{"compound": "GaF3 (amorphous)", "system": "reaction Ga* + F* + C2H6(g) → Ga(C2H5)* + HF(g) at a top Ga atom (originally bonded to 5 F), 1.39 nm² cell", "method": "rev-vdW-DF2//r2SCAN+rVV10", "remark": "not checked against measurements; one site of one small amorphous model", "reaction energy of the ligand's uptake [eV]": 0.18}
{"compound": "[Hf(C2H3O2)(OH)5]²⁻ + C2H4O2 ⇌ [Hf(C2H3O2)2(OH)4]²⁻ + H2O in water", "system": "ligand, in any protonation state: acetate", "method": "ωB97M-V/SMD//B3LYP-D4 with 12 explicit outer waters", "remark": "not checked against measurements, and ωB97M-V/SMD's mean absolute error on binding constants is 2.5 log units", "log10 of the equilibrium constant at 25 °C": 4.8, "standard Gibbs energy of reaction at 25 °C [kJ/mol]": -27.5}
{"compound": "rhodium silicide", "space_group": "#62", "system": "In interstitial (In_i)", "method": "RPBE on r2SCAN geometries", "remark": "not checked against measurements; it pushes an atom of Si off its site", "solution energy (against bulk In) [eV]": 3.65}
{"compound": "bare monoclinic HfO2(-111)", "system": "surface O atom (bonded to H and 2 Hf; 0.1 Å above the adsorbate-free surface's top heavy atom) beside reacted EtCOOH (split into C3H5O2 (on Hf) and H (on O)), coverage 0.76 per nm²", "method": "r2SCAN on r2SCAN+rVV10 geometries", "remark": "other products may be lower", "Bader charge of O (ground state) [e]": -1.32, "Bader charge of O (with the core hole, counting its charge) [e]": -0.79}
{"compound": "MgO", "space_group": "Fm-3m", "system": "Ga on Mg's site next to Ga on Mg's site, charge +1, spin 1/2, about C2v symmetry, nucleus: O with 2 Ga at 2.03 to 2.27 Å and 4 Mg at 2.05 to 2.21 Å, 2.27 Å from the atom with the most spin, mean of 2 alike", "method": "HSE06", "remark": "this charge is never the stable one", "principal ¹⁷O hyperfine value (smallest in size) [MHz]": -132, "principal ¹⁷O hyperfine value (middle in size) [MHz]": -132, "principal ¹⁷O hyperfine value (largest in size) [MHz]": -164, "core-polarization part of the isotropic ¹⁷O hyperfine coupling [MHz]": 5.96}
{"compound": "amorphous Ga-Zn oxide (Ga:Zn = 1:5)", "system": "O atom (neighbours Zn at 1.90 Å (which has 4 O), Zn at 1.96 Å (3 O), Zn at 2.01 Å (4 O); 1.62 Å from the defect) at an O vacancy holding one H (charge 0; as H on metal; the missing O was bonded to 2 Ga and 1 Zn; nearest metals Ga at 1.9 Å, Ga at 2.1 Å, Zn at 2.5 Å, Zn at 2.8 Å and Zn at 2.8 Å)", "method": "r2SCAN", "remark": "not checked against measurements; a learned potential made the glass; it may ionize in a larger cell; this form is never the stable one in HSE06", "isotropic ¹⁷O hyperfine coupling [MHz]": -41.9, "principal ¹⁷O hyperfine value (smallest in size) [MHz]": -26.4, "principal ¹⁷O hyperfine value (middle in size) [MHz]": -26.8, "principal ¹⁷O hyperfine value (largest in size) [MHz]": -72.4}
{"compound": "Al substituting for Si at the coincidence interface of C54 TiSi2(001) with Ta-terminated WC-type TaN(0001)", "system": "one solute atom per 1.38 nm², matched at 7:19 surface cells, rotated by 4.2°, TaN strained by -1.2% and -1.8%, with a the shortest axis and c the longest", "method": "PBEsol", "remark": "the same calculation in r2SCAN missed its lab check; an idealized interface, with no sites tried inside the TaN; the conductor would break within itself first", "Rice-Wang change in the work of separation per solute atom (negative if embrittling) (solute on the TiSi2 fracture surface) [eV]": -0.51}
{"compound": "a-InGaZnO (In:Ga:Zn = 3:1:1)", "system": "O atom (bonded to 3 In; 3.29 Å from the defect) at an O vacancy holding one H (charge +1; as H on metal; the missing O was bonded to 1 In and 2 Ga; nearest metals Ga at 1.9 Å, Ga at 2.2 Å, In at 2.8 Å, In at 3.4 Å and In at 3.5 Å)", "method": "LAK on r2SCAN geometries", "remark": "such values missed their lab check; a learned potential made the glass", "quadrupole coupling C_Q of ¹⁷O [MHz]": 4.32}